Calculated properties

dielectric-dependent PBE0 predicts that amorphous Hf0.9Si0.1O2 deposited on indium arsenide (remark: a learned potential made the glass; this method failed its lab check) has a calculated gate dielectric bandgap of 6.479 eV.